Simulation summary

Task: estimate the r²SCAN result for TaHf₇N₄ (P3m1) (under biaxial strain of -1.6% in the (0001) plane).
Answer: strain normal to the (0001) plane 0.889 %

Q: What does rev-vdW-DF2 give for In₃GaTeSe₃ (R3m) (-2.4% strain along [11-20], no Poisson relaxation)?
A: The energy relative to the unstrained cell is 3.605 meV/atom and the uniaxial stress, positive in tension is -1.562 GPa.

Task: estimate the TASK result for HgZnSSe (P6₃mc).
Answer: hole mass (harmonic mean over directions) 0.328 m_e

Task: estimate the r²SCAN result for C4H7BrINTe2 (Cc).
Answer: hole mass (harmonic mean over directions) 2.192 m_e

Task: estimate the r²SCAN result for CuCoRhF6 (P312) (spins parallel).
Answer: volume 12 Å³/atom

Task: estimate the HSE result for Ge₃AsO₄F₃ (P1).
Answer: theoretical band gap 4.9 eV

Task: estimate the HSE result for Heusler MnPd₂In.
Answer: density of states within about 0.2 eV of the Fermi level 0.323 states/eV per atom, spin polarisation near the Fermi level -13.14 % and largest spin moment on one atom 4.471 μB
When it is measured, the ordered moment is 4.3 μB (cubic, for Mn, 4.2 K).

Task: estimate the HSE result for Sc₈C₄S₂TeSe (Imm2).
Answer: density of states within about 0.4 eV of the Fermi level 0.102 states/eV per atom

Task: estimate the r²SCAN result for Sc2Pb (P4/nmm).
Answer: volume 25 Å³/atom

Q: What does r²SCAN give for Ga₄N₃P (R3m) (at p = 4 GPa)?
A: The density of states within about 0.2 eV of the Fermi level is 0.048 states/eV per atom.

Task: estimate the r²SCAN result for Fe₅Mn₃ (I4/mmm).
Answer: bulk modulus 153 GPa

Q: What does PET-OMat-S (machine-learned potential) give for Fe3IrN (Pm-3m)?
A: The volume is 11 Å³/atom.

Q: What does HSE give for PdPtSe₂O₆ (P-1) (-3% strain along [001], no Poisson relaxation)?
A: The theoretical band gap is 2.5 eV.

Q: What does SevenNet-l3i5 (machine-learned potential) give for Pb₂STe (R-3m)?
A: The volume is 31 Å³/atom.

Task: estimate the GGA-PBEsol result for Cu₂AlGaSSe₃ (P1).
Answer: hole mass (harmonic mean over directions) 0.282 m_e

Q: What does r²SCAN+SOC give for W₂MoSi₂ (P4/mbm)?
A: The volume is 14 Å³/atom.